DFT results

According to DFT-HSE06, the (100) facet of intermetallic Rh₃Ga (Pmmn, #59) (8.7 Å thick layer) has a work function of 4.66 eV.